| Compound | Space group | System | Functional | Remark | Result |
|---|---|---|---|---|---|
| chalcopyrite CuAlS₂ | I4̄2d | substitutional Ti impurity at the Cu site, 1 out of 8 | SevenNet-l3i5 (machine-learned potential) | - | substitutional energy 0.07 eV |
| SrMnTeO₆(112̄0) | P312 | film 7.6 angstroms in thickness | BEEF-vdW | doubtful: it includes the strain energy of another functional's geometry | surface energy σ 1.16 J m⁻² |
| CaLaSi₂(001) | Cmcm | film 16.4 angstroms in thickness | GAM | doubtful: it includes the strain energy of another functional's geometry | surface energy σ 0.96 J m⁻² |
| RbPd₂F₅ | Imma | neutral F-site vacancy (site 2 of 2), 32 atoms per supercell | DFT (r2SCAN) | - | average outward breathing displacement of the defect's nearest neighbours -0.302 angstrom; maximum atomic displacement in the host lattice 1.100 angstrom |